Q: What does r2SCAN meta-GGA give for 119Sn Mössbauer spectroscopy of Sr-Pt-Au-Sn compound Sr2Pt4AuSn3 in P-4m2, #115?
A: The ⟨δ⟩ relative to CaSnO3 or SnO2 is 1.71 mm/s.

Q: What does r2SCAN+rVV10 give for C13H23BrO in P2_1, #4?
A: The carbon 2p occupation number per atom is 3.0, the centre of gravity of the occupied C 2p states with respect to the top of the valence band is -4.00 eV, the hydrogen 1s occupation number per atom is 0.7, the centre of gravity of the occupied H 1s states with respect to the top of the valence band is -4.59 eV, the oxygen 2p occupation number per atom is 4.8 and the centre of gravity of the occupied O 2p states with respect to the top of the valence band is -3.06 eV.

Q: What does r2SCAN+rVV10 give for K6Po2Se in Immm, #71?
A: The mh* (∥ a) is 3.1 m_0, the mh* (∥ c) is 21 m_0 and the hole eff. mass (b direction) is 28 m_0.

Q: What does r2SCAN meta-GGA give for the Ca-Au compound Ca2Au in Pnma, #62?
A: The gold 5d occupation number per atom is 9.8 and the barycentre of the filled part of the Au 5d band referenced to the Fermi energy is -4.78 eV.